- HfGeO4 (space group Cmmm): SevenNet-l3i5 (machine-learned potential) softest optical mode frequency at q = 0 (negative if unstable) 136.3 cm^-1
- MoRu₂Al (space group No. 225): optB88-vdW softest optical mode frequency at q = 0 (negative if unstable) 135.8 cm^-1
- PbTiO3 (space group Amm2), +1.5% biaxial strain in the (001) plane: SevenNet-l3i5 (machine-learned potential) softest optical mode frequency at q = 0 (negative if unstable) 39.09 cm^-1
- InAlP₂ (space group No. 115), +1% [110] uniaxial strain, lateral dimensions fixed: GFN1-xTB (tight binding) softest optical mode frequency at q = 0 (negative if unstable) 70.08 cm^-1
- W₄S₃Se₄Te (space group No. 8): PET-OMAD-S+D3(BJ) (machine-learned potential) softest optical mode frequency at q = 0 (negative if unstable) 27.48 cm^-1
- Li₃TlTe₃ (space group No. 221): MACE-MPA-0 (machine-learned potential) softest optical mode frequency at q = 0 (negative if unstable) 17.22 cm^-1
- MgScLuO₄ (space group No. 107): PBEsol softest optical mode frequency at q = 0 (negative if unstable) -210.6 cm^-1, average electronic part of the relative permittivity 4.943
- Ag₂S (space group No. 225): LDA (remark: doubtful) softest optical mode frequency at q = 0 (negative if unstable) -46.89 cm^-1
- TaNbMoP3 (space group R3): SevenNet-0 (machine-learned potential) softest optical mode frequency at q = 0 (negative if unstable) 87.06 cm^-1
- cuprite (Cu₂O): PBEsol softest optical mode frequency at q = 0 (negative if unstable) 64.61 cm^-1
- AgCu₄As₃S₄ (space group No. 6): PET-OMAD-S (machine-learned potential) softest optical mode frequency at q = 0 (negative if unstable) 30.62 cm^-1
- MgHf₂O₅ (space group No. 63): SevenNet-l3i5 (machine-learned potential) softest optical mode frequency at q = 0 (negative if unstable) 63.07 cm^-1
- LuHf2Zr (space group Pmm2): r²SCAN softest optical mode frequency at q = 0 (negative if unstable) 75.25 cm^-1
- Eu₂Sc₂CAs₂ (space group No. 187): SevenNet-l3i5 (machine-learned potential) softest optical mode frequency at q = 0 (negative if unstable) 45.62 cm^-1
- MgGa₂GeN₄ (space group No. 25): PBEsol softest optical mode frequency at q = 0 (negative if unstable) 137.9 cm^-1
- D022 NbAl₃, (001) biaxial strain, ε = +1.5%: PBEsol softest optical mode frequency at q = 0 (negative if unstable) 170.9 cm^-1
- Ni₂ZnGe (space group No. 225), at 1.5 gigapascals: PBE softest optical mode frequency at q = 0 (negative if unstable) 139.4 cm^-1
- Sn2CGe (space group P-4m2): PBE+D3(BJ) softest optical mode frequency at q = 0 (negative if unstable) 71.32 cm^-1
- LiCuAl2 (space group Fm-3m): WC softest optical mode frequency at q = 0 (negative if unstable) 181.8 cm^-1
- MoSTe, nanosheet, biaxial strain ε∥ = +3%: PBEsol softest optical mode frequency at q = 0 (negative if unstable) 160.6 cm^-1
- zinc-blende GaAs (space group No. 216), shear strain of +2.25% between the [110] and [001] directions: PBE softest optical mode frequency at q = 0 (negative if unstable) 248.7 cm^-1
- GeSnO₄ (space group No. 186), constrained to the GeTiO₄ lattice: PBEsol softest optical mode frequency at q = 0 (negative if unstable) -221.8 cm^-1, average electronic part of the relative permittivity 2.365, isotropically averaged refractive index n(λ → ∞) 1.538, extraordinary minus ordinary refractive index -0.001
- Ru₃Rh (space group No. 187), (0001) biaxial strain, ε = -0.5%: PET-MAD-S 1.6 (machine-learned potential) softest optical mode frequency at q = 0 (negative if unstable) 116.3 cm^-1
- RhCo (space group No. 164): PET-OMat-S (machine-learned potential) softest optical mode frequency at q = 0 (negative if unstable) 74.80 cm^-1